First-principles data

In8Ge6O21(BO3)(PO4) (space group P1) by r2SCAN => ΔH<sub>f</sub> -1.89 eV atom⁻¹
Ca<sub>4</sub>SiS<sub>2</sub> (space group Cmmm, orthorhombic) by r2SCAN (remark: the magnetic order is undecided) => total magnetic moment per atom 0.08 μB/atom
Ta<sub>3</sub>MnO<sub>6</sub> (space group Immm, orthorhombic), neutral oxygen-site vacancy, oxygen chemical potential at its upper limit by r2SCAN => ΔE<sub>f</sub> 4.09 eV
spinel Al<sub>2</sub>CdS<sub>4</sub> (space group Fd-3m, cubic) by r2SCAN => ΔH<sub>f</sub> -1.14 eV atom⁻¹
Sn<sub>2</sub>Cd<sub>3</sub>TeI<sub>6</sub>Br<sub>2</sub> (space group P-3m1, trigonal) by r2SCAN+rVV10 => calculated energy band gap 0.61 eV
NaCu3Mn4O12 (space group Im-3), (310) surface by r2SCAN => surface energy 1.43 J m⁻²
BiCdO2Cl (space group I4mm) by r2SCAN+rVV10 => ρ 7.33 g/cm³, E<sub>coh</sub> 3.54 eV atom⁻¹
BaZn<sub>3</sub>N<sub>3</sub>H<sub>6</sub>ClF<sub>4</sub> (space group P1, triclinic) by r2SCAN => bulk modulus K 18 GPa
Nb<sub>4</sub>C<sub>5</sub> (space group Pm, monoclinic) by r2SCAN => volume per atom 11.3 A^3/atom
Mn2Fe9Hg3 (space group P4/mmm) by r2SCAN => volume per atom 14.7 A^3/atom
CaNi2O4 (space group Cmcm) by r2SCAN => volume per atom 9.8 A^3/atom
ZrGe8Si3Se24 (space group P1) by G0W0@r2SCAN (with r2SCAN's spin-orbit coupling added) => calculated minimum direct band gap (G0W0+SOC) 2.65 eV, calculated E<sub>g</sub>,dir − E<sub>g</sub> (G0W0+SOC) 0.08 eV
AlGaTiGe (113) (space group P4/nmm, tetragonal) by LDA => workfunction 4.45 eV
Cu<sub>4</sub>ThLi (111) (space group F-43m, cubic) by r2SCAN => surface energy 1.28 J m⁻²
FeSi-type CoSi (100), NM calculation by r2SCAN => workfunction 4.56 eV [experiment: CoSi (P213): work function = 4.87 eV (polycrystal)]
Zr3Ta6PbSnC7 (space group P3m1) by r2SCAN => ρ 11.83 g/cm³, E<sub>hull</sub> (compound itself excluded from the hull) 66 meV per atom, E<sub>coh</sub> 7.59 eV atom⁻¹, D(E<sub>F</sub>) 0.29 per eV per atom